We ran DFT-r2SCAN on an Al-on-C substitution in 4H-silicon carbide in P63mc (at a cubic (k) C lattice site, total spin moment 0 μB in the +5 charge state and 1 μB in the +4 charge state) (remark: it has rearranged away from the named sites; an unsure charge correction; one charge would lose its carrier to a band) and found that its mass-weighted atomic displacement between the relaxed +5 and +4 charge states is 1.05 amu^½ Å and its max. atomic displacement, +5/+4 is 0.11 Å.